Computed values

## HfP2O6F2 (P-3m1)
rev-vdW-DF2 results
remark: doubtful
harmonic average of the effective mass of holes over crystal directions: 2.194 m_0

## monoclinic ordered Sn$_{0.5}$Ge$_{0.5}$Se$_{0.625}$Te$_{0.375}$ (Pm)
DFT (LDA) results
harmonic average of the effective mass of holes over crystal directions: 0.366 m_0

## rhombohedral NiGeO$_{3}$ (R$\bar{3}$)
DFT (PBEsol) results
remark: doubtful
harmonic average of the effective mass of holes over crystal directions: 5.072 m_0

## orthorhombic Al$_{2}$SSe$_{2}$ (Imm2)
DFT (PBEsol) results
harmonic average of the effective mass of holes over crystal directions: 1.156 m_0
G$_{VRH}$: 20.12 GPa
modulus of elasticity (Hill average): 49.57 GPa
polycrystalline Poisson's ratio ν (Hill average): 0.232
longitudinal wave velocity of the polycrystalline aggregate: 4.100 km/s

## orthorhombic ordered Ba$_{0.5}$Sr$_{0.5}$Al$_{2}$S$_{2}$Se$_{2}$ (C222)
LMBJ results
harmonic average of the effective mass of holes over crystal directions: 1.004 m_0

## SnO2 (P63/mmc)
EV93 results
remark: doubtful
harmonic average of the effective mass of holes over crystal directions: 3.707 m_0

## H4NI (P4/nmm), sheet, 2 layers
DFT (LDA) results
harmonic average of the effective mass of holes over crystal directions: 3.652 m_0

## monoclinic CdSnAt$_{4}$ (P2$_{1}$/m)
DFT (LDA) results
harmonic average of the effective mass of holes over crystal directions: 0.596 m_0
frequency of the highest optical mode at Γ in the computed cell: 142.6 1/cm
enthalpy of mixing ΔH$_{mix}$ from the R$\bar{3}$m end members CdAt$_{2}$ and SnAt$_{2}$: 7.570 meV atom⁻¹